First-principles data

## MgTiCl6 (P-3)
PBEsol results
energy relative to the ordered R-3 structure: -30.30 meV atom⁻¹